Q: What does LDA give for Ge2SSe [R-3m]?
A: The softest optical mode frequency at q = 0 (negative if unstable) is -101.1 cm^-1.

Q: What does PBEsol give for copper antimony disulphide (CuSbS2) [R-3m]?
A: The softest optical mode frequency at q = 0 (negative if unstable) is 21.84 cm^-1.

Q: What does RPBE give for Al2Ir [P4/mmm] (+1% uniaxial strain parallel to [110])?
A: The softest optical mode frequency at q = 0 (negative if unstable) is 182.0 cm^-1.

Q: What does r2SCAN give for quartz (silicon(IV) oxide) [P3221] (pressure: 3 GPa)?
A: The softest optical mode frequency at q = 0 (negative if unstable) is 142.9 cm^-1, the average electronic part of the relative permittivity is 2.460, the directionally averaged long-wavelength refractive index is 1.568 and the birefringence (ne − no) is 0.010.
When SiO2 (quartz (amethyst), P3121) at ambient pressure is measured, the size of the birefringence is 0.009 (single crystal). When SiO2 (quartz, P3121) at ambient pressure is measured, the refractive index is 1.544 (optical frequencies). When SiO2 (α-quartz, P3121) at ambient pressure is measured, the electronic permittivity is 2.4.

Task: estimate the rev-vdW-DF2 result for 1T-platinum ditelluride.
Answer: softest optical mode frequency at q = 0 (negative if unstable) 100.2 cm^-1

Task: estimate the r2SCAN result for rock-salt lithium chloride (-2% equibiaxial strain in (001)) (remark: doubtful).
Answer: softest optical mode frequency at q = 0 (negative if unstable) -151.1 cm^-1

Q: What does SevenNet-0 (machine-learned potential) give for Pb2SSe [P4/mmm]?
A: The softest optical mode frequency at q = 0 (negative if unstable) is -45.49 cm^-1.

Q: What does SevenNet-l3i5 (machine-learned potential) give for TiPbO2Se [Pmm2]?
A: The softest optical mode frequency at q = 0 (negative if unstable) is -87.69 cm^-1.

Q: What does PBE+D3 give for Ag2Ba2PAs [P-6m2]?
A: The softest optical mode frequency at q = 0 (negative if unstable) is 64.09 cm^-1.

Task: estimate the SevenNet-l3i5 (machine-learned potential) result for Mg4HfSnO8 [P2/m].
Answer: softest optical mode frequency at q = 0 (negative if unstable) 71.88 cm^-1

Q: What does PET-OMat-S (machine-learned potential) give for tritin tetranitride (Sn3N4) [P31c]?
A: The softest optical mode frequency at q = 0 (negative if unstable) is 58.89 cm^-1.

Task: estimate the r2SCAN+rVV10 result for MoWTe4 [P-6m2].
Answer: softest optical mode frequency at q = 0 (negative if unstable) 22.74 cm^-1

Q: What does r2SCAN give for hexagonal ReB2 [P63/mmc] (+2% uniaxial strain along [1-100], other dimensions held)?
A: The softest optical mode frequency at q = 0 (negative if unstable) is 148.4 cm^-1.

Q: What does MACE-MPA-0+D3(BJ) (machine-learned potential) give for Al2YLaO6 [R32]?
A: The softest optical mode frequency at q = 0 (negative if unstable) is -69.01 cm^-1.

Task: estimate the PBE+D3(BJ) result for LiCu2SbI6 [P4/m].
Answer: softest optical mode frequency at q = 0 (negative if unstable) -97.07 cm^-1

Task: estimate the PBEsol+D3(BJ) result for a free-standing 2D crystal of indium(II) selenide (InSe).
Answer: softest optical mode frequency at q = 0 (negative if unstable) 35.60 cm^-1

Task: estimate the r2SCAN result for hcp hafnium metal [P63/mmc].
Answer: softest optical mode frequency at q = 0 (negative if unstable) 88.68 cm^-1

Q: What does LDA give for hexagonal boron nitride (+0.8% uniaxial strain parallel to [11-20])?
A: The softest optical mode frequency at q = 0 (negative if unstable) is 52.25 cm^-1.

Task: estimate the PET-OMAD-S (machine-learned potential) result for Pt3WSi4 [Pm].
Answer: softest optical mode frequency at q = 0 (negative if unstable) 68.88 cm^-1

Task: estimate the LDA result for trimagnesium diantimonide (Mg3Sb2) [P-3m1].
Answer: softest optical mode frequency at q = 0 (negative if unstable) 76.05 cm^-1

Task: estimate the LDA result for a free-standing 2D crystal of HfSSe (both in-plane lattice constants changed by +1%).
Answer: softest optical mode frequency at q = 0 (negative if unstable) 108.4 cm^-1

Task: estimate the PBEsol result for sodium monoxide (Na2O) [Pn-3m].
Answer: softest optical mode frequency at q = 0 (negative if unstable) -30.66 cm^-1

Q: What does Stillinger-Weber (force field) give for HgZn5Te6 [P3m1]?
A: The softest optical mode frequency at q = 0 (negative if unstable) is 23.76 cm^-1.

Task: estimate the PBE result for Al2O3 [R-3] (-4.5% biaxial strain in the (0001) plane, other dimensions held).
Answer: softest optical mode frequency at q = 0 (negative if unstable) 287.6 cm^-1, average electronic part of the relative permittivity 3.066, directionally averaged long-wavelength refractive index 1.751 and birefringence (ne − no) -0.015
Experimentally, unstrained Al2O3 (corundum) has a refractive index of 1.768 (white sapphire). Experimentally, unstrained Al2O3 (phase not stated) has an electronic permittivity of 3.1. Experimentally, unstrained Al2O3 (sapphire, R-3c) has a size of the birefringence of 0.008 (single crystal, at 1053 nm).

Q: What does MACE-MPA-0 (machine-learned potential) give for As2FeAlO6 [C2/m]?
A: The softest optical mode frequency at q = 0 (negative if unstable) is -394.8 cm^-1.

Task: estimate the PBE+D3(BJ) result for A-type lanthanum sesquioxide (-2.4% equibiaxial strain in (0001)).
Answer: softest optical mode frequency at q = 0 (negative if unstable) 101.0 cm^-1

Q: What does PET-OMat-S (machine-learned potential) give for V2LaLiO7 [I-4m2]?
A: The softest optical mode frequency at q = 0 (negative if unstable) is -228.1 cm^-1.

Q: What does PET-OMat-S (machine-learned potential) give for ZrSrTe3 [P63/mmc]?
A: The softest optical mode frequency at q = 0 (negative if unstable) is -68.32 cm^-1.

Q: What does PET-MAD-S 1.6 (machine-learned potential) give for V3Na2S6Te [P-62m]?
A: The softest optical mode frequency at q = 0 (negative if unstable) is 47.69 cm^-1.

Task: estimate the PET-OMat-S (machine-learned potential) result for CuIrWTi [P4mm].
Answer: softest optical mode frequency at q = 0 (negative if unstable) 113.8 cm^-1

Task: estimate the PBEsol result for ZnMgO2 [R3m].
Answer: softest optical mode frequency at q = 0 (negative if unstable) 117.1 cm^-1, average electronic part of the relative permittivity 3.865 and directionally averaged long-wavelength refractive index 1.966

Task: estimate the PBEsol result for BaSi2 [P6/mmm] (at 1.5 GPa).
Answer: softest optical mode frequency at q = 0 (negative if unstable) -81.06 cm^-1